gas-phase ion-pair formation e⁻ + InCl3(NCMe) → InCl3⁻ + MeCN⁺ + e⁻, NCMe: acetonitrile; CCSD(T)//ωB97X-D3(BJ) (remark: not checked against measurements); E$_{th}$ (thermochemical, 0 K): 10.68 eV
hafnium zirconate in Pc, Ag incorporated on the Hf sublattice (AgHf), net magnetization 1 μB (q = -2), 0 μB (q = -3); DD-r2SCAN (remark: the host also self-traps holes; from an extrapolated curve; such barriers missed their lab check, and real ones can be far lower); hole capture barrier E$_{b}$ (classical, CCD, initial charge state q = -3): 1.36 eV